r2SCAN+SOC gives ZnFeSb2 (P-3m1, no. 164) a mL(Sb) with spins along the a direction of -0.001 μ_B, an orbital magnetic moment of iron with spins along [0.50 1 0.45] of 0.087 μ_B and an orbital magnetic moment of antimony with spins along [0.50 1 0.45] of 0.006 μ_B.
r2SCAN+SOC gives Zr2Mn3Al (P63/mmc) a Mn orbital moment for magnetization along the c axis of 0.002 μ_B, an orbital magnetic moment of zirconium with spins along [110] of -0.009 μ_B and an orbital magnetic moment of manganese with spins along [110] of 0.003 μ_B.
r2SCAN+SOC predicts that Fe2Pd9Te (P4/mmm) has a Fe orbital moment for magnetization along the c axis of 0.054 μ_B and an orbital magnetic moment of iron with spins along [110] of 0.062 μ_B.
r2SCAN+SOC predicts that Heusler GaVFe2 has a Fe orbital moment for magnetization along the c axis of 0.046 μ_B and a mL(Fe) with spins along the a direction of 0.044 μ_B.
r2SCAN+SOC predicts that CrRb2Cl4F2 (Fmmm, no. 69) has a mL(Cr) with spins along the a direction of -0.033 μ_B.
r2SCAN+SOC gives Mn2PbCs3Cl9 (P-3m1, no. 164) a Mn orbital moment for magnetization along the c axis of 0.006 μ_B and a mL(Mn) with spins along the a direction of 0.006 μ_B.
r2SCAN+SOC predicts that TlFe2Br6Cl2 (P-3) has a Fe orbital moment for magnetization along the c axis of 0.073 μ_B, a Br orbital moment for magnetization along the c axis of 0.005 μ_B, a mL(Fe) with spins along the a direction of 0.047 μ_B, a mL(Br) with spins along the a direction of 0.002 μ_B and a mL(Cl) with spins along the a direction of 0.006 μ_B.
r2SCAN+SOC gives IrCo5Ti6 (Immm, no. 71) an Ir orbital moment for magnetization along the c axis of 0.022 μ_B and a mL(Ir) with spins along the a direction of 0.022 μ_B.